{"compound": "BiAsSe2Te", "system": "2D sheet", "method": "HSE06", "VBM depth below vacuum [eV]": 5.85}
{"compound": "Pb4S3Se", "system": "sheet", "method": "rev-vdW-DF2", "remark": "doubtful", "VBM depth below vacuum [eV]": 4.43}
{"compound": "InGaS3", "system": "2D sheet, lattice fixed to that of InGaSe3", "method": "HSE03", "remark": "doubtful", "VBM depth below vacuum [eV]": 7.60}
{"compound": "InGaTe2", "system": "2D sheet", "method": "PBEsol", "remark": "doubtful", "VBM depth below vacuum [eV]": 5.38}
{"compound": "GaS", "system": "sheet", "method": "rev-vdW-DF2", "remark": "doubtful: the cell isn't fully relaxed", "VBM depth below vacuum [eV]": 6.23}
{"compound": "In2GaBi3S9", "system": "sheet", "method": "PW91", "remark": "doubtful", "VBM depth below vacuum [eV]": 6.30}
{"compound": "Ge2SSe", "system": "2D sheet, ε_xx = +4%, other strain components zero, x ∥ shortest lattice vector", "method": "rev-vdW-DF2", "VBM depth below vacuum [eV]": 4.95}
{"compound": "Pb2SSe", "system": "2D sheet, biaxial strain ε_∥ = +1%", "method": "PBEsol", "VBM depth below vacuum [eV]": 4.40}
{"compound": "InGa5Te6", "system": "2D sheet, biaxial strain ε_∥ = -1.2%", "method": "LDA", "VBM depth below vacuum [eV]": 4.97}
{"compound": "Hf3S4Se2", "system": "sheet, -1.5% biaxial strain in its plane", "method": "PBEsol", "VBM depth below vacuum [eV]": 5.84}
{"compound": "InGaSe2", "system": "sheet, +4.8% biaxial strain in its plane", "method": "PBEsol", "VBM depth below vacuum [eV]": 5.77}
{"compound": "CdZnCl4", "system": "2D sheet, biaxial strain ε_∥ = +2%", "method": "HSE06@PBE", "VBM depth below vacuum [eV]": 9.02}
{"compound": "SbOBr", "system": "2D sheet, lattice fixed to that of VOBr", "method": "PBEsol", "VBM depth below vacuum [eV]": 6.17}
{"compound": "LiCuBr2", "system": "2D sheet", "method": "PBE", "VBM depth below vacuum [eV]": 5.48}
{"compound": "SnPbTe2", "system": "2D sheet", "method": "PBEsol", "remark": "doubtful", "VBM depth below vacuum [eV]": 4.30}
{"compound": "B2PN", "system": "sheet, -1.6% uniaxial strain along a shortest lattice vector", "method": "PBEsol", "VBM depth below vacuum [eV]": 4.56}